Simulation summary

HgZr3N2 in P63/mmc; r2SCAN; formation energy per atom: -1.38 eV per atom
platinum antimonide PtSb2 in Pnnm; r2SCAN+rVV10; net magnetization: 0.00 μB/atom